First-principles data

| Formula | Symmetry | Theory | Electron effective mass m* [m0] |
|---|---|---|---|
| MgPtPuO6 | P-31c | r2SCAN | 32.00 |
| Y2TeSeS | C2/m | r2SCAN+rVV10 | 0.90 |
| Cs2Li2UTe4 | C2/m | r2SCAN+rVV10 | 6.10 |
| Na3CoIn3O8 | R-3m | r2SCAN+U | 1.20 |